P replacing In near the interface between pseudomorphic In₀.₅Ga₀.₅As and the InP(001) substrate, 3.8 Å inside the InP layer from interface no. 1, 4-fold P coordination by HSE06 (remark: one site in one model; this method missed its lab check; includes rebonding) -> E_T,vert(+2→+1) − E_V(In₀.₅Ga₀.₅As) 0.71 eV, Franck-Condon shift in the final state of the +2 → +1 charge transition 0.28 eV, E_T,vert(+1→+2) − E_V(In₀.₅Ga₀.₅As) -0.06 eV, Franck-Condon shift in the final state of the +1 → +2 charge transition 0.49 eV, ΔQ (+2/+1) 4.2 amu^½ Å
As_Ga near the Al₂O₃/cation-terminated In₀.₅Ga₀.₅As(001) interface, interface 1 (Al₂O₃ on the upper cation-terminated (001) face of In₀.₅Ga₀.₅As), 0.6 Å into In₀.₅Ga₀.₅As, bonded to 2 As + 2 O by HSE06 (remark: one site in one model; a metastable level; not converged with the cell's size; this method missed its lab check; includes rebonding) -> E_T,vert(+1→0) − E_V(In₀.₅Ga₀.₅As) 1.06 eV, Franck-Condon shift in the final state of the +1 → 0 charge transition 0.79 eV, E_T,vert(0→+1) − E_V(In₀.₅Ga₀.₅As) -0.21 eV, Franck-Condon shift in the final state of the 0 → +1 charge transition 0.48 eV, ΔQ (+1/0) 21.0 amu^½ Å